First-principles data

| Crystal | System | Theory | S at carrier concentration 1e+18 cm⁻³ and T = 600 K [μV/K] | S at carrier concentration 1e+19 cm⁻³ and T = 600 K [μV/K] | S at carrier concentration 1e+20 cm⁻³ and T = 600 K [μV/K] | S at carrier concentration 1e+21 cm⁻³ and T = 600 K [μV/K] |
|---|---|---|---|---|---|---|
| L-LiTa$_{3}$O$_{8}$ | hole transport | r2SCAN + SOC | 763 | 565 | 367 | 178 |
| chalcopyrite MgSnP$_{2}$ | hole transport | HSE06 + SOC | 648 | 451 | 266 | 112 |